Calculated properties

With B2GP-PLYP-D3(BJ)//ωB97X-D3(BJ), we obtain for the gas-phase dissociative ionization e⁻ + Al(SiMe3)Cl2 → AlCl2 + SiMe3⁺ + 2 e⁻ (remark: not checked against measurements) a 0 K thermochemical threshold energy of 9.23 eV.
With r²SCAN+rVV10, we obtain for a C atom (in a molecule with no bond to the surface; bonded to H and 2 C) of intact adsorbed acetylacetone (enol) on OH-terminated amorphous SiO₂ (4.1 OH nm⁻²) (coverage 0.69 × 10¹⁴ cm⁻²) (remark: one small patch, and a learned potential made the glass; the surface is metastable, as it has a lower form) a carbon–hydrogen bond length of 1.08 angstrom, a shortest C–C bond length of 1.38 angstrom, a largest bond length d(C–C) of 1.42 angstrom and a vertical offset Δz from the highest non-H atom of the pre-adsorption surface of -0.3 angstrom.
Calculations on a surface Hf atom (bonded to 6 O, and to O of the adsorbate; 3.0 Å below the adsorbate-free surface's top heavy atom) beside the adsorbed product of the step O-H* + MoO2Cl2 → O-MoO2Cl* + HCl on OH-terminated amorphous HfO₂ (6.7 OH nm⁻²) (coverage 0.84 × 10¹⁴ cm⁻²) with HSE06 ΔSCF on r²SCAN+rVV10 geometries (remark: its lab check passed, but had no case like this; one small patch, and a learned potential made the glass; the product may have lower forms; less sure for a transition metal in a compound) yield a ΔEB(Hf 4f7/2) relative to the substrate line of 0.52 eV.
With r2SCAN, we obtain for an O atom (bonded to 1 In, 1 Ga and 2 Zn at 1.90 to 2.18 Å) in amorphous InGaZnO4 of low density (5.53 g/cm³) (defect-free, quenched sample 7) (remark: such values missed their lab check; a learned potential made the glass; the sign means little, as η is near 1) a C_Q (e²qQ/h) of ¹⁷O of 1.83 MHz and a ηQ of 0.95.
With transition-state theory on PBE0-D3(BJ), we obtain for the gas-phase reaction AlMe2(OiPr) + H2O → AlMe2(OH) + iPrOH (remark: not checked against measurements; the saddle lies below the separated products; the reactants first form a complex; the barrier from the reactants' complex may be much higher) a base-10 logarithm of the per-molecule reaction rate in s⁻¹ at 400 °C and p(co-reactant) = 100 Pa of 6.5.
With ωB97X-D3(BJ), we obtain for gaseous GeFBr2⁺ (singlet, cation of: dibromofluorogermyl radical) a vibrational zero-point energy of 0.125 eV.
With PBEsol (partly with r²SCAN force constants) + T-matrix and Boltzmann transport, we obtain for the point defect Bᵢ in elemental silicon (Si) (1E20 defects/cc, defect charge +1, free-carrier scattering off) (remark: the same calculation in r2SCAN missed its lab check on dopants that give free carriers; from a small supercell, whose images affect the defect strongly) a phonon thermal conductivity at 300 K with mean free paths limited to 20 nm by boundary scattering of 11.8 W m⁻¹ K⁻¹, a phonon thermal conductivity at 300 K with mean free paths limited to 100 nm by boundary scattering of 23.2 W m⁻¹ K⁻¹ and a phonon thermal conductivity at 300 K with mean free paths limited to 1000 nm by boundary scattering of 44.8 W m⁻¹ K⁻¹.
Calculations on the V_{As}-N_{As} associate in gallium monoarsenide (GaAs) (charge 0, spin 1/2, about C1 symmetry, nucleus: As with 4 Ga at 2.44 to 2.56 Å, 2.56 Å from the atom with the most spin) with HSE06 (remark: this charge is never the stable one; the isotropic part lacks core polarization; in a test radical the isotropic part was over 25% off the all-electron value) yield a smallest-magnitude principal value of the ⁷⁵As hyperfine tensor of 151 MHz, a principal HFCC A(⁷⁵As), intermediate in magnitude of 155 MHz and a largest-magnitude principal value of the ⁷⁵As hyperfine tensor of 222 MHz.